Computed values

We ran DFT (PBEsol) on the band of the S-H stretch of weakly hydrogen-bonded SH bonded to Ge (3 modes per cell) on 2×1-reconstructed (100) face of germanium with each row consisting of identically oriented SH–Ge–Ge–H dimers (cell area 1.3 nm²) (remark: not checked against measurements; rough, from few k-points) and found that its absolute IR intensity A per cell (E ∥ surface, both directions summed) is 870 km/mol.
When an Al atom (bonded to 4 O at 1.76 to 1.81 Å; 2.6 Å from the defect's centre; 3.3 Å into the amorphous Al2O3 from the interface) at an O vacancy (charge +2; 5.2 Å into the amorphous Al2O3 from the interface) in a stack of amorphous Al2O3 on amorphous SiO2 is calculated with HSE06 ΔSCF (remark: atoms' shifts narrowly missed their lab check; one small model of the interface; includes a wider rearrangement of the stack; the frozen core made Al's shifts 12% off in test molecules), the EB − ⟨EB⟩ for Al 2p (average taken inside the amorphous Al2O3 without the defect) is 0.88 eV.
We ran ωB97M-V/C-PCM//B3LYP-D4 on Si–O bond cleavage in Si(OH)2F-OSi(OH)3 (a cluster model of SiO2) by F⁻ in aqueous solution (4 additional explicit water molecules, 1 M etchant, associative mechanism) (remark: this method missed its lab check) and found that its Gibbs free energy of activation ΔG‡ at 25 °C for the greatest climb from the reactants or any previously reached minimum is 60.3 kJ mol⁻¹ and its log10 of the pseudo-first-order Eyring rate constant per bond in s⁻¹ at 25 °C and 1 mol/L etchant is 2.2.
When an In atom (bonded to 6 O; to 5 O without the defect; 3.48 Å from the defect) at an O vacancy with one H 2.3 Å away (charge -1; as H on metal; the missing O was bonded to 3 In; the metals nearest to the vacant site are In at 1.5 Å, In at 1.9 Å, In at 2.3 Å, In at 3.1 Å and In at 3.5 Å) in amorphous In-Ga-Zn oxide (In:Ga:Zn = 10:1:1) is calculated with HSE06 on r2SCAN geometries (remark: such values missed their lab check, which had only other elements; a learned potential made the glass; it may ionize in a larger cell; metals trap two of the electrons, and in HSE06 such forms are almost never as stable as charge +1), the C_Q (e²qQ/h) of ¹¹⁵In is 308 MHz.
When an O atom (neighbours Ga at 1.91 Å (which has 4 O), Zn at 1.94 Å (4 O), Zn at 1.99 Å (3 O), Zn at 2.13 Å (4 O); 2.28 Å from the defect) at an O vacancy (charge +2; the missing O was bonded to 1 Ga and 3 Zn; nearest metals Zn at 2.2 Å, Zn at 2.3 Å, Zn at 2.3 Å, Ga at 2.7 Å and Zn at 3.2 Å) in amorphous phase of In-Ga-Zn-O with 1:1:2 cation stoichiometry is calculated with LAK ΔSCF on r2SCAN geometries (remark: not checked against measurements; a learned potential made the glass; without the cell's charged background, about 0.2 eV higher per unit of positive charge), the O 1s core-level shift (CLS) from the mean O binding energy in the pristine film is 0.72 eV.
We ran hybrid DFT (HSE06) on the Au_i defect in tetragonal magnesium fluoride (remark: a further charge may be stable; a lower state may be missing; this method missed its lab check) and found that its lowest stable defect charge state is -1 e.
We ran HSE06 (partly with r2SCAN force constants) + T-matrix and Boltzmann transport on the Sr_Si defect in β-silicon nitride (space group P6_3/m, No. 176) (q = -2, Sr relaxed off-site to a vacancy–interstitial-like geometry, no electron–phonon scattering, defect density 1e20 cm⁻³) (remark: the same calculation in r2SCAN missed its lab check on dopants that give free carriers; the defect's scattering is probably a little low; this method makes the pure crystal's conductivity far too high) and found that its lattice thermal conductivity perpendicular to the c axis at 300 K is 51.9 W/m-K and its κL ∥ c at 300 K is 83.1 W/m-K.
When Al on Si's site next to B on Si's site in Si2N2O (space group Cmc21) (charge -1, spin 1/2, about C1 symmetry, nucleus: O with 1 B at 1.46 Å and 1 Si at 1.61 Å, 2.42 Å from the atom with the most spin) is calculated with hybrid DFT (HSE06), the ¹⁷O A-tensor eigenvalue of smallest magnitude is -18.6 MHz, the ¹⁷O A-tensor eigenvalue of intermediate magnitude is -18.7 MHz, the ¹⁷O HFC principal value Aii (greatest in magnitude) is -38.3 MHz and the core-polarization contribution to the ¹⁷O isotropic hyperfine coupling constant is 4.92 MHz.
When an O atom (bonded to 3 In and 1 Zn; 3.83 Å from the defect) at an O vacancy holding one H (charge -1; as H on metal; the missing O was bonded to 3 In and 1 Zn; nearest metals In at 1.9 Å, In at 2.1 Å, In at 2.6 Å, Zn at 2.7 Å and In at 2.9 Å) in amorphous indium zinc oxide with an atomic In:Zn ratio of 2:1 is calculated with LAK on r2SCAN geometries (remark: such values missed their lab check; a learned potential made the glass; it may ionize in a larger cell; metals trap two of the electrons, and in HSE06 such forms are almost never as stable as charge +1), the ¹⁷O quadrupole coupling constant (C_Q) is 2.18 MHz.
We ran DFT (PBEsol) on the Pt_i defect in cubic yttrium oxide (space group Ia-3, No. 206) (at the global minimum of its migration energy profile) (remark: not checked against measurements) and found that its lowest principal elastic dipole moment at charge 0 (positive sign: defect expands the lattice) is 14.5 eV, its intermediate eigenvalue of the elastic dipole tensor in charge state 0 (positive for lattice expansion) is 19.6 eV and its P1 in the 0 charge state (elastic dipole principal values ordered P1 ≥ P2 ≥ P3, positive for dilatation of the crystal) is 23.3 eV.
We ran BEEF-vdW on rescaled rev-vdW-DF2 geometries on atomic F on the Si/Ti-terminated C54-TiSi2(131) surface (a < b < c axes, 1.4 F atoms/nm² coverage, lowest-energy site) (remark: the same calculation in rev-vdW-DF2 missed its lab check on pure metals) and found that its E_ads of F vs. HF(g) − ½ H2(g), negative if exothermic is -2.03 eV.
When the wet-etch step in which HF and H3O⁺ in water jointly break the Si-N bond of the SiCN cluster model SiF3-N(CH3)2 (with 3 extra water molecules treated explicitly, 1 mol L⁻¹ preassembled etchant, via an associative pathway) is calculated with ωB97M-V/C-PCM//B3LYP-D4 (remark: this method missed its lab check; ωB97M-V's Si-N barriers are far below those from measured etch rates), the Gibbs free energy of activation ΔG‡ at 25 °C for the greatest climb from the reactants or any previously reached minimum is 77.0 kJ mol⁻¹ and the log10 of the per-bond transition state theory rate in s⁻¹ at 25 °C with 1 M preformed etchant complex is -0.7.